Simulation summary

Crystal & Symmetry & Case & Theory & Theoretical energy gap [eV] & expt. \\
\hline
NbRu5Ge4 & P4/mmm & - & HSEsol & 0.00 & - \\
HfNi2Ru4Zn & Amm2 & -1.5% biaxial strain in the (001) plane & r2SCAN+rVV10 & 0.00 & - \\
TaNbC2 & P-6m2 & at 20 GPa & HSE06 hybrid DFT & 0.00 & - \\
LaCr4Se8 & R-3m & spins alternating (10-10) planes & r2SCAN meta-GGA & 0.00 & - \\
CrFe5Al2 & I4/mmm & +1.2% uniaxial strain along [001] & DFT (PBEsol) & 0.00 & - \\
ScGa3N2As2 & Cm & at 3 GPa & HSE06 hybrid DFT & 0.35 & - \\
chalcopyrite CuGaTe2 & - & -0.5% uniaxial strain along [110] & B1WC & 1.25 & unstrained CuGaTe2 (chalcopyrite, I-42d): band gap = 1.24 eV \\
CdRhCo2C & P4/mmm & - & PBEsol+DMFT & 0.00 & - \\